{"formula": "demicheleite-(I) (BiSI)", "sg": "Pnma", "case": "(010) surface, 8.4 Å film", "xc": "PBEsol", "surface energy γ [J/m^2]": 0.3}
{"formula": "AlNi₂As (010) surface", "sg": "Pmc2₁", "case": "d_slab = 16.7 Å", "xc": "PBEsol", "surface energy γ [J/m^2]": 1.3}
{"formula": "GaSb (110) surface", "case": "d_slab = 13.2 Å", "xc": "PW91", "remark": "doubtful: it includes the strain energy of another functional's geometry", "surface energy γ [J/m^2]": 0.5}
{"formula": "CuO", "sg": "P42/mmc", "case": "(101) surface, 5.1 Å film", "xc": "PBEsol", "remark": "doubtful: it includes the strain energy of another functional's geometry", "surface energy γ [J/m^2]": 1.0}
{"formula": "ordered Sc₀.₅Ga₀.₅N (101̄0) surface", "sg": "R3̄m", "case": "d_slab = 4.5 Å", "xc": "SevenNet-0 (machine-learned potential)", "surface energy γ [J/m^2]": 1.6}
{"formula": "W₂Nb (010) surface", "sg": "Fmmm", "case": "d_slab = 4.5 Å", "xc": "LDA", "remark": "doubtful: it includes the strain energy of another functional's geometry", "surface energy γ [J/m^2]": 3.2}
{"formula": "ordered NbAs₁.₅P₀.₅ (010) surface", "sg": "Cm", "case": "d_slab = 6.7 Å", "xc": "r2SCAN", "surface energy γ [J/m^2]": 1.7}
{"formula": "GaIn₃As₂Sb₂ (010) surface", "sg": "Cm", "case": "d_slab = 8.8 Å", "xc": "optB88-vdW", "remark": "doubtful: it includes the strain energy of another functional's geometry", "surface energy γ [J/m^2]": 0.5}
{"formula": "NiCo₂Si₆ (101̄0) surface", "sg": "P3̄m1", "case": "d_slab = 9.8 Å", "xc": "PBE", "remark": "doubtful: it includes the strain energy of another functional's geometry", "surface energy γ [J/m^2]": 1.9}
{"formula": "GaTa₂Sc₂As (110) surface", "sg": "F222", "case": "d_slab = 6.8 Å", "xc": "MACE-MPA-0 (machine-learned potential)", "surface energy γ [J/m^2]": 1.4}
{"formula": "AlIn₄P₃Sb₂ (010) surface", "sg": "Cm", "case": "d_slab = 6.4 Å", "xc": "revPBE+D3(BJ)", "remark": "doubtful: it includes the strain energy of another functional's geometry", "surface energy γ [J/m^2]": 0.8}
{"formula": "BaCa2S3", "sg": "P-3m1", "case": "(11-20) surface, 4.1 Å film", "xc": "PET-OMat-S (machine-learned potential)", "surface energy γ [J/m^2]": 0.6}
{"formula": "V₂MgO₆ (010) surface", "sg": "C2/m", "case": "d_slab = 6.9 Å", "xc": "PBE", "surface energy γ [J/m^2]": 0.4}
{"formula": "Sn₃CuAu₂ (112̄0) surface", "sg": "R3̄c", "case": "d_slab = 11.1 Å", "xc": "r2SCAN+SOC", "remark": "doubtful: it includes the strain energy of another functional's geometry", "surface energy γ [J/m^2]": 0.7}
{"formula": "GeSiCSn (112̄0) surface", "sg": "P3m1", "case": "d_slab = 5.6 Å", "xc": "PBEsol", "surface energy γ [J/m^2]": 1.1}
{"formula": "geikielite (TiMgO₃)", "case": "(112̄0) surface, d_slab = 7.6 Å", "xc": "PBEsol", "surface energy γ [J/m^2]": 1.4}
{"formula": "fcc In (110) surface", "case": "d_slab = 10.1 Å", "expt.": "In (I4/mmm): mean surface energy 0.6 J/m²", "xc": "BLYP", "surface energy γ [J/m^2]": 0.2}
{"formula": "VTiSi₂ (100) surface", "sg": "Immm", "case": "d_slab = 5.1 Å", "xc": "r2SCAN", "remark": "doubtful: it includes the strain energy of another functional's geometry", "surface energy γ [J/m^2]": 1.9}
{"formula": "AgNaO (110) surface", "sg": "I4/mmm", "case": "d_slab = 6.6 Å", "xc": "PET-OMAD-S+D3(BJ) (machine-learned potential)", "surface energy γ [J/m^2]": 0.6}
{"formula": "FeTaSc (110) surface", "sg": "Fmmm", "case": "d_slab = 6.8 Å", "xc": "MACE-MPA-0 (machine-learned potential)", "surface energy γ [J/m^2]": 1.9}
{"formula": "B20 MnSi", "sg": "P213", "case": "(001) surface, 9.0 Å film", "xc": "MACE-MPA-0 (machine-learned potential)", "surface energy γ [J/m^2]": 2.0}
{"formula": "In₃PAsSb (100) surface", "sg": "Imm2", "case": "d_slab = 11.1 Å", "xc": "SevenNet-0 (machine-learned potential)", "surface energy γ [J/m^2]": 0.4}
{"formula": "ordered Mg₀.₅Zn₀.₅Te (112̄0) surface", "sg": "R3m", "case": "d_slab = 8.8 Å", "xc": "PBE", "remark": "doubtful: it includes the strain energy of another functional's geometry", "surface energy γ [J/m^2]": 0.3}
{"formula": "NbWGe2Si2", "sg": "Amm2", "case": "(010) surface, 4.7 Å film", "xc": "PBEsol", "remark": "doubtful: it includes the strain energy of another functional's geometry", "surface energy γ [J/m^2]": 2.0}